We ran DFT-r2SCAN on an O vacancy with added Cl near the interface of SiO2 on Si0.75Ge0.25(001) strained to Si (0.3 Å into the Si0.75Ge0.25 from interface 1) (remark: one site in one model; a metastable level in HSE06; the same calculation in HSE06 missed its lab check) and found that its transition level above valence band of Si0.75Ge0.25 (0/-1) is 0.51 eV.

When In on Si's site with added H near the interface of pseudomorphic Si0.75Ge0.25 on Si(001) (3.4 Å into the Si from interface 1) is calculated with TASK (remark: one site in one model; one charge is only metastable; the passivant doesn't stay bonded at the defect; the same calculation in HSE06 missed its lab check), the transition level above valence band of Si0.75Ge0.25 (0/-1) is 1.79 eV and the transition level above valence band of Si0.75Ge0.25 (0/-2) is 1.11 eV.